{"formula": "W3MoSe8", "sg": "P-6m2", "case": "+1.2% biaxial strain in the (0001) plane", "xc": "r2SCAN+rVV10", "relative change in the (0001) interplanar spacing [%]": -0.537}
{"formula": "HfSn2GeO8", "sg": "Cmm2", "xc": "DFT (PBEsol)", "ΔH_f [eV atom⁻¹]": -2.14}
{"formula": "hcp Au", "sg": "P6_3/mmc", "xc": "r2SCAN+SOC", "electronic density of states near the Fermi level (within about 0.2 eV) [states/eV per atom]": 0.303}
{"formula": "ZrPtGe", "sg": "F-43m", "case": "-1.5% biaxial strain in the (001) plane", "xc": "PBEsol on HSE06 bands with spin–orbit coupling", "spherically averaged electron mobility μ_n (300 K) [cm²/Vs]": 65.84, "μ_n (∥ strain plane, avg., 300 K) [cm²/Vs]": 62.81, "μ_e,⊥(300 K) along the strain-plane normal [cm²/Vs]": 71.92, "μ_h (300 K, directional average) [cm²/Vs]": 268.8, "average μ_h in the strain plane at 300 K [cm²/Vs]": 287.7, "μ_h (300 K, perpendicular to the strained plane) [cm²/Vs]": 231.0}
{"formula": "Ca6HfO8", "sg": "Fm-3m", "xc": "DFT-LDA", "computed lowest direct bandgap [eV]": 4.019}
{"formula": "ZrPtNi4", "sg": "F-43m", "case": "at 2.5 GPa", "xc": "PET-OMat-S (machine-learned potential)", "lowest zone-center optical phonon frequency (negative if imaginary) [cm^-1]": 119.4}
{"formula": "BaAgIBr2", "sg": "C2/m", "xc": "DFT (PBEsol)", "isotropic aggregate V_P [km/s]": 2.614, "polycrystalline transverse sound velocity [km/s]": 1.283, "Debye characteristic temperature from elastic data [K]": 131.4}
{"formula": "Y4HfZrN6", "sg": "C2/m", "xc": "HSEsol+SOC", "electronic density of states near the Fermi level (within about 0.4 eV) [states/eV per atom]": 0.157}
{"formula": "CaMg2Y3Te3Se3", "sg": "Cm", "xc": "r2SCAN meta-GGA", "mean atomic volume [A^3/atom]": 26.0}
{"formula": "Ni3In2Se2 shandite", "case": "at 4 GPa", "xc": "r2SCAN meta-GGA", "remark": "without LO-TO splitting", "highest Γ-point phonon frequency [cm^-1]": 350}
{"formula": "Al2NP", "sg": "P3m1", "case": "at 2.5 GPa", "xc": "HSE06 hybrid DFT", "computed band gap [eV]": 0.34}
{"formula": "Sr2Zn4AlGaGe2", "sg": "Amm2", "xc": "HSE06 hybrid DFT", "ΔH_f [eV atom⁻¹]": -0.38}